Q: What does ωB97X-D3(BJ) give for gaseous TiCl4(AsH3) (name: (arsine)tetrachlorotitanium)?
A: The largest angle subtended at Ti by two Cl atoms is 118 deg.